DFT results

According to PET-OMAD-S (machine-learned potential), neutral Bi_i in In2BiTe (space group R-3m, #166) (28-atom supercell, elemental reference states) has an E_f of 1.0 eV.
According to DFT (PBEsol), neutral V_In (13-fold site) in Y5Ir2In4 (space group Pbam, #55) (44-atom supercell, elemental reference states) has an E_f of 2.3 eV.
According to r2SCAN meta-GGA, neutral Y_Sn in YRh2Sn (space group P4/mmm, #123) (32-atom supercell, elemental reference states) has an E_f of -0.4 eV.
According to optPBE-vdW, a neutral Mg-on-Ga antisite (14-fold site) in MgRu4FeGa2 (space group P4/mmm) (32-atom cell, from the pure elements) (remark: not the ground state; doubtful: it includes the strain energy of another functional's geometry) has an E_f of 1.2 eV.
According to r2SCAN meta-GGA, a neutral Sr vacancy (site 2 of 2) in BaSr2Cu (space group R3m) (28-atom cell, from the pure elements) has an E_f of 0.9 eV.
At the r2SCAN meta-GGA level, neutral Zn_i in strontium zinc oxide (space group P3121, #152) (36-atom supercell, elemental reference states) shows an E_f of 2.5 eV.
At the r2SCAN meta-GGA level, neutral V_Zn in Y8IrZn2 (space group P-1, #2) (33-atom supercell, elemental reference states) shows an E_f of 1.5 eV.
At the r2SCAN+D4 level, a neutral As vacancy (3-fold site) in Ba2Cd2As3 (space group C2/m) (42-atom cell, from the pure elements) (remark: doubtful) shows an E_f of 2.5 eV.
According to DFT (PBEsol), neutral v_V (site 2 of 2) in ordered V2Ge0.5Si0.5N (space group P-6m2, #187) (32-atom supercell, elemental reference states) has an E_f of 1.4 eV.
At the r2SCAN meta-GGA level, neutral V_K in K2TaSnO6 (space group Fm-3m, #225) (30-atom supercell, elemental reference states) shows an E_f of 5.4 eV.
At the AM05 level, neutral V_Al (site 2 of 2) in Hf4Ti2Al3C3 (space group C2/c, #15) (24-atom supercell, elemental reference states) (remark: doubtful: it includes the strain energy of another functional's geometry) shows an E_f of 2.9 eV.
According to HSE06 hybrid DFT, neutral V_Te (next to 2 Cd and 2 Zn) in CdZn2Te3 (space group C2221, #20) (24-atom supercell, elemental reference states) (remark: doubtful: it includes the strain energy of another functional's geometry) has an E_f of 2.8 eV.
According to r2SCAN+D3(BJ)-ATM, a neutral S vacancy (site 1 of 3) in Ba2SiS4 (space group P21/m) (28-atom cell, from the pure elements) has an E_f of 3.4 eV.
At the r2SCAN meta-GGA level, neutral La_Au in LaAuIn5 (space group P4/mmm, #123) (28-atom supercell, elemental reference states) shows an E_f of 2.6 eV.
According to DFT (PBEsol), neutral Hf_Rh in HfRh4Zn2Ga (space group P4/mmm, #123) (32-atom supercell, elemental reference states) has an E_f of 2.1 eV.
According to r2SCAN meta-GGA, neutral Pt_Se (site 3 of 4) in a sheet of Hf2PtSe4Te2 (27-atom supercell, elemental reference states) has an E_f of 1.7 eV.
According to r2SCAN+SOC, neutral La_Zn in La3Zn2Ga (space group Cmmm, #65) (24-atom supercell, elemental reference states) (remark: doubtful: it includes the strain energy of another functional's geometry) has an E_f of 1.0 eV.
At the r2SCAN meta-GGA level, neutral V_Mn in TaMn2Ga (space group Fm-3m, #225) (32-atom supercell, elemental reference states) (remark: doubtful) shows an E_f of 1.2 eV.
At the HSE06 hybrid DFT level, neutral V_Y (8-fold site) in Y4Rh3Au (space group P4/mmm, #123) (32-atom supercell, elemental reference states) (remark: doubtful: it includes the strain energy of another functional's geometry) shows an E_f of 3.6 eV.
At the r2SCAN meta-GGA level, neutral S_Se in AgIn5S4Se4 (space group P-42m, #111) (28-atom supercell, elemental reference states) shows an E_f of -0.1 eV.
At the r2SCAN+rVV10 level, a neutral Ge vacancy (next to 2 Ge, 2 Mo, 3 Si and 3 W) in W2MoGe3Si3 (space group Cm) (27-atom cell, from the pure elements) (remark: doubtful: it includes the strain energy of another functional's geometry) shows an E_f of 2.0 eV.
At the DFT (PBEsol) level, neutral V_P (next to 2 Ga and 2 In) in ordered In0.4Ga0.6P0.8As0.2 (space group Cm, #8) (30-atom supercell, elemental reference states) shows an E_f of 2.8 eV.
According to PET-MAD-S 1.6 (machine-learned potential), a neutral Zn vacancy (next to 2 Rh and 8 Zn) in LaRhZn11 (space group P-1) (26-atom cell, from the pure elements) has an E_f of 1.3 eV.
According to MS-PBEl, neutral V_C (site 2 of 3) in Nb6C3N (space group R3, #146) (40-atom supercell, elemental reference states) (remark: doubtful: it includes the strain energy of another functional's geometry) has an E_f of 1.4 eV.
At the DFT (PBEsol) level, neutral V_Ru in RuCo2Al3 (space group P4/mmm, #123) (24-atom supercell, elemental reference states) shows an E_f of 1.3 eV.
According to optB86b-vdW, neutral Al_P (site 2 of 4) in Ga5AlP6 (space group Pmm2, #25) (24-atom supercell, elemental reference states) (remark: doubtful: it includes the strain energy of another functional's geometry) has an E_f of 2.9 eV.
At the optB88-vdW level, neutral La_Ca in CaMg5La2 (space group C2/m, #12) (32-atom supercell, elemental reference states) (remark: doubtful: it includes the strain energy of another functional's geometry) shows an E_f of 0.0 eV.
At the SCAN level, neutral Ga_In (site 3 of 3) in ordered In0.375Ga0.625Sb (space group Pmm2, #25) (32-atom supercell, elemental reference states) (remark: doubtful: it includes the strain energy of another functional's geometry) shows an E_f of 0.0 eV.
According to MS1, neutral V_Al (site 2 of 7) in Al7As6Sb (space group R3m, #160) (42-atom supercell, elemental reference states) (remark: doubtful: it includes the strain energy of another functional's geometry) has an E_f of 3.1 eV.
At the BEEF-vdW level, neutral Cu_Mg (next to 12 Cu, 1 In and 3 Mg) in Mg3Cu8In (space group Cm, #8) (36-atom supercell, elemental reference states) (remark: doubtful: it includes the strain energy of another functional's geometry) shows an E_f of 0.6 eV.
At the r2SCAN+rVV10 level, neutral V_Ni (next to 3 Au, 3 Bi, 2 In and 6 Ni) in Ni3AuInBi (space group P3m1, #156) (36-atom supercell, elemental reference states) shows an E_f of -0.7 eV.
According to HSE06 hybrid DFT, neutral Zr_Sc in ScZrSi (space group P4/nmm, #129) (24-atom supercell, elemental reference states) (remark: doubtful: it includes the strain energy of another functional's geometry) has an E_f of 0.2 eV.